- tetragonal AcSeF [P4/nmm, #129]: HSE magnetic moment 0.00 μB/atom
- Mg10Sb2Te7 [I-4m2]: derived from HSE06, and from the study of doping limits (r²SCAN+rVV10, against HSE06's band edges) span between the two doping limits 1.48 eV
- La2ScGaO6 [P21/c]: HSE calculated least direct gap 6.15 eV, calculated band gap with spin-orbit coupling 6.15 eV
- trigonal barium calcium magnesium hydride (Ba4CaMgH12) [P-3m1, #164]: PBE0 magnetic moment 0.00 μB/atom
- VO2F·H2O [Pc]: r²SCAN+D4 volume 9.6 Å³/atom
- (1 0 0) monoclinic Y7As3Se6 surface [C2/m, #12]: r²SCAN+rVV10 surface energy 0.64 J/m2
- orthorhombic Y2ScNi intermetallic [Pnma, #62]: r²SCAN volume 24.4 Å³/atom
- Mo4PdInN2 [P2/m]: r²SCAN shear modulus 87 GPa, Young's modulus 233 GPa
- rhombohedral manganese hafnium oxide (MnHfO3) [R-3, #148]: r²SCAN+U+rVV10 volume 12.1 Å³/atom
- orthorhombic MoO2H [Pnma, #62], neutral Mo vacancy, molybdenum chemical potential at its upper limit: r²SCAN+U formation energy 3.08 eV
- cubic thorium iridium oxide (Th3Ir3O11) [Pn-3, #201]: r²SCAN shear modulus 46 GPa, Young's modulus 130 GPa
- triclinic copper hafnium iodide (Cu2HfI6) [P1, #1]: r²SCAN+D4 volume 35.5 Å³/atom
- cubic beryllium rhodium oxide (BeRh2O4) [Fd-3m, #227]: HSE magnetic moment 0.00 μB/atom
- rhombohedral W19AgTe6Se32 [R3, #146]: r²SCAN+rVV10 formation energy -0.45 eV/atom
- cubic Hf6AgHg intermetallic [Pm-3, #200], (2 2 1) face: r²SCAN+rVV10 surface energy 2.20 J/m2
- triclinic barium palladium oxide (Ba8Pd8O23) [P-1, #2], (0 0 1) face: the study of adsorption in HSE06+D4 (starting from r²SCAN's structures) adsorption energy of H2O by HSE06+D4 -1.03 eV
- orthorhombic holmium scandium osmium boride (Ho2ScOsB8) [Pmc21, #26]: r²SCAN (remark: 4f moments left out) magnetic moment 0.00 μB/atom
- monoclinic zinc gallium chromium telluride (Zn2Ga4Cr3Te12) [C2/m, #12]: r²SCAN+rVV10 (remark: the magnetic order is undecided) largest atomic moment 3.37 μB, magnetisation 0.19 T, size of the spin polarisation at Fermi level 100 %, lead of parallel spins over the best other order 1 meV per magnetic atom
- IrBH [P4/nmm], (001) surface: r²SCAN surface energy 0.04 J/m2
- CsHf2B6 [Pbcm]: r²SCAN volume 16.9 Å³/atom
- cubic Co2Ni3 intermetallic [P4132, #213], H interstitial: r²SCAN binding energy of one added H atom -0.19 eV, volume that one added H atom takes up 1.2 Å³, change of the cell's net moment with one H atom added -0.57 μB, net moment lost on adding one H atom 0.57 μB
- monoclinic Mg2As2O7 (magnesium diarsenate) [P21/c, #14]: r²SCAN density 3.96 g/cm³, energy above competing phases -4 meV/atom, cohesive energy 4.69 eV/atom [measured: Mg2As2O7 (thortveitite type, C2/m): density 4.004 g/cm³ (X-ray density)]
- orthorhombic TaBiSeS2 [Pma2, #28]: r²SCAN+D4 density 8.01 g/cm³, energy above competing phases 32 meV/atom, states at Fermi level 0.42 per eV per atom
- orthorhombic Ga2MgSeS3 [Pnma, #62]: HSE06+D3 magnetic moment 0.00 μB/atom